crystal, space group, system, theory, result
MoWS3Se, "Cm, monoclinic", under biaxial strain of +1.5% in the (100) plane, r2SCAN+D3(BJ), harmonic average of the effective mass of holes over crystal directions 0.692 m0; E_strain 6.874 meV/atom; avg. in-plane stress (+ = tension) 3.993 GPa
CuPt-ordered GaInP2, "R3m, rhombohedral", under biaxial strain of -0.75% in the (0001) plane, mBJ, harmonic average of the effective mass of holes over crystal directions 0.278 m0